First-principles data

HfMg$_3$O$_5$ [P6$_3$/mmc] by r²SCAN => density 4.53 g/cm³, energy above competing phases 298 meV/atom, cohesive energy 5.81 eV/atom
SnCr$_6$Ca [R$\bar{3}$] by r²SCAN => density 5.43 g/cm³, energy above competing phases 507 meV/atom, cohesive energy 2.96 eV/atom, states at Fermi level 0.53 per eV per atom
CuNiV$_2$ [P4$_2$/mmc] by r²SCAN => density 7.76 g/cm³, energy above competing phases 60 meV/atom, cohesive energy 4.55 eV/atom, states at Fermi level 0.68 per eV per atom
BiScIrO6 [P-6c2] by r2SCAN+rVV10 => density 7.60 g/cm³, energy above competing phases 84 meV/atom, cohesive energy 5.24 eV/atom